Calculated properties

formula  symmetry  theory  volume [Å³/atom]
CaFeAgAs2  P21/c  r2SCAN  21.1